{"formula": "clean TiN(100)", "case": "reaction MeSH → SMe* + H* (by S-H scission, with the H going to the surface's N; MeSH = methanethiol), cell footprint 1.16 nm²", "xc": "RPBE//r2SCAN+rVV10", "remark": "not checked against measurements", "reaction energy (from the separated reactants to the adsorbed products) [eV]": 0.10}
{"formula": "gaseous Ru(CO)3(NMe3)⁻", "case": "doublet, anion of: tricarbonyl(trimethylamine)ruthenium", "xc": "ωB97X-D3(BJ)", "shortest Ru-C distance (center to ligand) [Å]": 1.851, "longest Ru-C distance (center to ligand) [Å]": 1.871, "Ru-N distance [Å]": 2.324, "smallest C-Ru-C angle [degrees]": 96, "largest C-Ru-C angle [degrees]": 120, "smallest C-Ru-N angle [degrees]": 100}
{"formula": "gaseous La(CF3)2", "case": "name: bis(trifluoromethyl)lanthanum", "xc": "ωB97X-D3(BJ)", "remark": "the neutral has a lower form", "zero-point energy [eV]": 0.596}
{"formula": "Ti(NMe2)4 adsorbed on Si0.5Ge0.5(100)-(2×1), with one Cl on each dimer atom", "case": "coverage 0.82 per nm², reacted: split into TiC6H18N3Cl (with Cl from the surface, unbound) and C2H6N (on Si), 1 Ti-N bond opened", "xc": "rev-vdW-DF2//r2SCAN+rVV10", "remark": "not checked against measurements; one random arrangement of the alloy; other products may be lower", "reactive adsorption energy from the gas (negative if exothermic) [eV]": -1.47}
{"formula": "Al2O3 in non-crystalline form", "case": "reaction Al-O + HCl → Al-Cl + H-O of one molecule with one Al-O bond, molecular precursor state for attack at Al bonded to 4 O, leaving O bonded to 3 Al at 91° and 138° to the target bond, a single 1.77 Å bond selected for low TS energy", "xc": "r2SCAN+rVV10", "remark": "a learned potential made the glass; other bonds change too", "Bader charge of the attacked Al [e]": 2.49, "Bader charge of the leaving O [e]": -1.62, "Bader charge of the molecule's Cl [e]": -0.48, "Bader charge of the transferred H [e]": 0.39}
{"formula": "chlorinated monoclinic HfO2(-111), with 9.2 Cl per nm²", "case": "reaction Hf* + 4 Cl* + 3 H(Me2amd)(g) → Hf vacancy + HfCl(Me2amd)3(g) + 3 HCl(g) (Me2amd = N,N'-dimethylacetamidinate) at a top Hf atom (originally bonded to 4 O and 3 Cl), 1.31 nm² cell", "xc": "r2SCAN+rVV10", "remark": "this method missed its lab check on which materials etch; includes the strain of a crowded layer; may include a rearrangement of the surface", "overall reaction energy per atom removed [eV]": 1.99}
{"formula": "the reaction NH2NH* → NHNH* + H* on Ir(211)", "xc": "RPBE//rev-vdW-DF2", "activation barrier from the adsorbed reactant [eV]": 0.70}
{"formula": "gaseous PtOBr2", "case": "name: dibromooxoplatinum", "xc": "PBE0-D3(BJ)//ωB97X-D3(BJ)", "remark": "not checked against measurements; a ground state's spin is unsure; lacks the spin-orbit correction", "vertical ionization energy [eV]": 9.91}
{"formula": "cubic InP", "sg": "#216", "case": "Li on the In site (Li_In), net spin moment: 1 μB for charge -1, 0 μB for charge -2", "xc": "HSE06", "remark": "from an extrapolated curve; such barriers missed their lab check, and real ones can be far lower", "Marcus capture barrier (electron capture at charge -1) [eV]": 0.52, "classical capture barrier from the configuration-coordinate curves (hole capture at charge -2) [eV]": 0.01, "Marcus capture barrier (hole capture at charge -2) [eV]": 0.00}
{"formula": "SiO2 (amorphous, 4.1 surface OH per nm²)", "case": "C atom (in CH3; bonded to 3 H, and to Si of the surface) of reacted AlMe2(OiPr) (split into C4H10AlO (on O) and CH3 (on Si)), adsorbate coverage of 0.69 per nm²", "xc": "PBEsol ΔSCF on r2SCAN+rVV10 geometries", "remark": "its lab check passed, but had no case like this; one small patch, and a learned potential made the glass; the surface is metastable, as it has a lower form; other products may be lower", "core-level C 1s binding energy (from the vacuum level of the adsorbate-free surface, calibrated to one measured line) [eV]": 290.12}
{"formula": "CH3C(CH2)CH2(ads) → CH3C(CH)CH2(ads) + H(ads) on Al-terminated RuAl(100)", "xc": "r2SCAN+rVV10//rev-vdW-DF2", "remark": "not checked against measurements", "reaction energy (each species adsorbed separately) [eV]": 0.96}
{"formula": "argutite (GeO2)", "case": "vacancy on the Ge sublattice (V_Ge), charge -2, spin 1, about Ci symmetry, nucleus: O with 3 Ge at 1.86 to 1.93 Å, 2.55 Å from the atom with the most spin, mean of 2 alike", "xc": "HSE06", "principal ¹⁷O hyperfine value (smallest in size) [MHz]": -0.14, "principal ¹⁷O hyperfine value (middle in size) [MHz]": -0.57, "principal ¹⁷O hyperfine value (largest in size) [MHz]": -7.05, "core-polarization part of the isotropic ¹⁷O hyperfine coupling [MHz]": 1.70}
{"formula": "Ta", "sg": "Im-3m", "case": "Ti on Ta's site at the coherent twin boundary on (112), after sliding sideways from the ideal structure", "xc": "PBEsol on r2SCAN geometries", "remark": "not checked against measurements", "segregation energy (on the site nearest the fault plane, negative if bound) [eV]": -0.109}
{"formula": "single Ru adatom on Cu(100) with Zr in a quarter of its top layer", "xc": "r2SCAN+rVV10", "remark": "not checked against measurements; a lower route may have been missed; a lower site may have been missed; the adatom is metastable, as it's lower once it enters or rearranges the surface; it may sink or react before it hops; probably depends on the cell's size; the added element's arrangement is assumed", "hopping diffusion barrier in the easiest direction [eV]": 0.557, "barrier for exchange with a surface atom [eV]": 0.093}
{"formula": "P21/c monoclinic phase of Hf0.5Zr0.5O2 with Gd dopants at 6.25% of cation sites and charge-neutralizing O vacancies at 1.56% of sites", "case": "coherent with the (001) plane of the polar phase at -3% biaxial strain, in its own most stable orientation, one SQS supercell (Hf15Zr15Gd2O63)", "xc": "r2SCAN+rVV10", "remark": "not checked against measurements", "shortest edge of the pseudocubic cell [Å]": 4.906, "middle edge of the pseudocubic cell [Å]": 5.111, "longest edge of the pseudocubic cell [Å]": 5.442}
{"formula": "gas-phase electron-impact dissociative ionization e + SeOF2 → SeOF⁺ + F + 2e", "xc": "CCSD(T)//ωB97X-D3(BJ)", "remark": "not checked against measurements", "thermochemical threshold energy at 0 K [eV]": 13.51}
{"formula": "m-ZrO2", "case": "Cu on the Zr site (Cu_Zr), ground-state configuration in each charge state", "xc": "HSE06", "remark": "the spin is unsure; the supercell may bias an open shell's anisotropy; not checked against measurements", "transition level above the valence band top at a hydrostatic volume change of -1.5% (-1/-2) [eV]": 1.492, "transition level above the valence band top at a hydrostatic volume change of +1.5% (-1/-2) [eV]": 1.385, "transition level above the valence band top at -2% biaxial strain in the (001) plane (-1/-2) [eV]": 1.644, "transition level above the valence band top at +2% biaxial strain in the (001) plane (-1/-2) [eV]": 1.261, "transition level above the valence band top at -1% strain under uniaxial stress along [100] (-1/-2) [eV]": 1.487, "transition level above the valence band top at +1% strain under uniaxial stress along [100] (-1/-2) [eV]": 1.368}
{"formula": "gas-phase electron-impact dissociative ionization AlH2F + e⁻ → F⁺ + AlH2 + 2e⁻", "xc": "r2SCAN-D4//ωB97X-D3(BJ)", "remark": "not checked against measurements", "thermochemical threshold energy at 0 K [eV]": 24.17}
{"formula": "gaseous Nb(O)Me2⁻", "case": "triplet, anion of: dimethyloxoniobium", "xc": "r2SCAN-D4//ωB97X-D3(BJ)", "remark": "a ground state's spin is unsure", "electronic energy of the singlet relative to the triplet [eV]": 0.12}
{"formula": "yttrium-doped wurtzite Al0.67Sc0.33N (8.33% of cation sites)", "case": "(0001) epitaxial film, 0% biaxial strain, alloy modeled by one Al28Sc16Y4N48 SQS", "xc": "r2SCAN+rVV10", "remark": "not checked against measurements", "static permittivity perpendicular to c (at fixed strain)": 10.09, "static permittivity along c (at fixed strain)": 13.94}
{"formula": "cubic Na2CdPb", "sg": "#216", "case": "crystal structure from r2SCAN", "xc": "r2SCAN + SOC", "mean Fermi velocity [×10⁵ m/s]": 7.70}
{"formula": "Hf2Si2O5N2 in non-crystalline form", "case": "reaction Si-O + HF → Si-F + H-O of one molecule with one Si-O bond, at one 1.6 Å bond picked for a low transition state, with the attacked Si bonded to 3 O and 1 N, and the leaving O to 1 Si and 1 Hf at an angle of 137° to the bond", "xc": "transition-state theory on r2SCAN+rVV10", "remark": "not checked against measurements; a learned potential made the glass; other bonds change too; may be several orders of magnitude too high; the search is unsure in glasses with a metal; the highest of 2 saddles; includes the molecule's move from another atom, where it may react more easily; the attacked bond doesn't fully break; no tunnelling or back reaction", "log10 of the rate constant in s⁻¹ (once the molecule is beside the bond, 25 °C)": 10.9}
{"formula": "zincblende CdTe", "sg": "#216", "case": "Au on the Cd site (Au_Cd), Δμ_Au = 0 eV, Δμ_Cd = 0 eV, relative to the elemental phases", "xc": "r2SCAN+rVV10 with HSE06 band edges + a polaron self-interaction correction", "remark": "not checked against measurements", "formation energy with Fermi level at valence band top (charge 0) [eV]": 1.88}
{"formula": "polar orthorhombic HfO2(111) thin film (space group Pca2_1) with vanadium-terminated VN(111) top and bottom electrodes shorted together", "case": "abrupt monodomain MFM stack, ferroelectric of 6 cation layers, rs-VN strained to its lattice, P with respect to cubic fluorite", "xc": "PBEsol on r2SCAN+rVV10 geometries", "remark": "the same calculation in r2SCAN+rVV10 missed its lab check; the electrode is strained by up to 7.3%; an electrode reconstructed; includes any change in the interface's bonding", "change in the electron barrier on polarization switching (pointing away from the electrode minus toward it) [eV]": -0.15}
{"formula": "2H-WS2", "sg": "#194", "case": "F on the S site (F_S)", "xc": "HSE06", "remark": "this method missed its lab check", "highest stable charge [e]": 1, "lowest stable charge [e]": -1}
{"formula": "reaction of adsorbed CH with adsorbed O to form adsorbed OH and adsorbed C on Co(0001)", "xc": "harmonic transition-state theory on r2SCAN+rVV10//rev-vdW-DF2", "remark": "the same calculation in rev-vdW-DF2 missed its lab check on barriers", "log10 of the forward rate constant in s⁻¹ (200 °C, per site at unit coverages)": -2.8, "log10 of the forward rate constant in s⁻¹ (300 °C, per site at unit coverages)": 0.0, "log10 of the forward rate constant in s⁻¹ (400 °C, per site at unit coverages)": 2.0, "log10 of the backward rate constant in s⁻¹ (300 °C, per site at unit coverages)": 4.5}
{"formula": "amorphous Si44O66 cell representing SiOₓ at x = 1.5", "case": "reaction Si-Si + NH3 → Si-NH2 + H-Si of one molecule with one Si-Si bond, at one 2.36 Å bond picked for a low product, with the attacked Si bonded to 2 O and 2 Si, and the leaving Si to 2 O and 2 Si at angles of 97°, 115° and 117° to the bond", "xc": "r2SCAN on r2SCAN+rVV10 geometries", "remark": "barely checked against measurements; the glass is a bond-switching model; other bonds change too; probably about 0.2 eV too low, to judge by coupled cluster on molecules", "transition-state energy (relative to the free gas and the empty glass) [eV]": 3.12, "activation barrier (from the molecule's lowest state beside the bond) [eV]": 3.57}
{"formula": "a-TiO2 with an OH site density of 4.1 sites/nm²", "case": "reaction O-H* + Ru(EtCp)2 → O-Ru(EtCp)* + EtCpH (Ru(EtCp)2 = bis(ethylcyclopentadienyl)ruthenium) at a full inhibitor layer of ethanol (bound by EtOH + OH* → C2H5O* + H2O; 4.1 per nm²), less one molecule per cell,, cell footprint 1.46 nm²", "xc": "HSE06-D3(BJ)//r2SCAN+rVV10", "remark": "not checked against measurements; an unconfirmed saddle; one patch of a glass that a learned potential made", "transition-state energy (relative to the separated reactants) [eV]": 1.65, "activation barrier (from the adsorbed state) [eV]": 2.59, "shift of the transition-state energy by the inhibitor (inhibited less uninhibited surface, each at its best site) [eV]": 1.32}
{"formula": "4-atom molybdenum cluster on the (0001) surface of ruthenium", "case": "most stable of the structures adsorbed flat", "xc": "r2SCAN+rVV10", "shortest Mo-Mo distance within the cluster [Å]": 2.36, "shortest distance to a surface Ru atom [Å]": 2.33, "net Bader charge on the cluster [e]": 1.34, "net Hirshfeld spin moment on the cluster [μB]": 0.0, "adhesion energy against the free cluster frozen in this shape (positive if bound) [eV]": 15.05}
{"formula": "bcc Fe", "sg": "Im-3m", "case": "vacancy of Fe, in the lowest form on its migration path", "xc": "PBEsol", "remark": "the same calculation in RPBE missed its lab check", "isotropic principal value of the elastic dipole (positive if it expands the crystal) [eV]": -6.0}
{"formula": "orthorhombic Ni2Si(110)", "sg": "#62", "case": "outer planes as cut: Si/Ni/Ni/Ni at depths of 0.0/0.1/0.5/0.8 Å, axes: 5.0 × 3.7 × 7.0 Å", "xc": "rev-vdW-DF2", "remark": "not checked against measurements", "surface energy [J/m²]": 2.21}
{"formula": "I on N's site in free-standing monolayer h-BN", "xc": "rev-vdW-DF2", "remark": "not checked against measurements", "formation energy when neutral (from solid I and N2 gas) [eV]": 5.88}